Computed values

| formula | space group | system | method | result |
|---|---|---|---|---|
| yttrium tungstate | C2/c, monoclinic | - | r²SCAN0 | total magnetic moment per atom 0.00 μB per atom |
| ZnIn2SnAs4 | I-4 | (100) surface | r²SCAN+rVV10 | surface energy 0.89 J/m2 |